Computed values

Cd<sub>3</sub>Zn<sub>4</sub>O<sub>7</sub> (space group Cm), substitutional Al on the Zn site (site 3 of 4), 1 in 12; HSE06; calculated widest gap near the Fermi level 0.561 eV; calculated gap between filled and empty levels 0.000 eV